yttrium indium nitride Y3InN4 (R-3m); hybrid DFT (HSE06); computed lowest direct bandgap 2.536 eV
Ga3P2As (P3m1), -0.8% biaxial strain in the (0001) plane; GW (G0W0 from PBE); computed lowest direct bandgap 1.876 eV
scandium thallium sulfide ScTlS2 (P6_3/mmc); optB88-vdW; computed lowest direct bandgap 1.649 eV
Ti3SiO8 (R-3), on the lattice of Sn3SiO8; DFT (PBE); computed lowest direct bandgap 1.748 eV
AlB3N3P (Imm2); HSE06@PBE; computed lowest direct bandgap 3.063 eV
gallium aluminum indium oxide GaAl2InO6 (Cm), -1% biaxial strain in the (001) plane; HSE06@PBE; computed lowest direct bandgap 3.933 eV
La4N3F3 (P2/m), -3% biaxial strain in the (001) plane; HSEsol; computed lowest direct bandgap 1.902 eV
Ca2HfZrS6 (R3), at 8 GPa; DFT (PBEsol); computed lowest direct bandgap 1.420 eV
potassium sodium gallium phosphide K2NaGaP2 (Ibam), -3% uniaxial strain along [010]; HSE06@PBE; computed lowest direct bandgap 2.084 eV
Al4Te2SeS (Cm); vdW-DF (remark: doubtful: the k-points may have missed a band edge, or a crossing of bands); computed lowest direct bandgap 0.665 eV
MgZnGe2O6 (R3); HSE06@PBE; computed lowest direct bandgap 4.935 eV
Al2PAs (P3m1), -2% uniaxial strain along [0001]; DFT (PBE); computed lowest direct bandgap 1.718 eV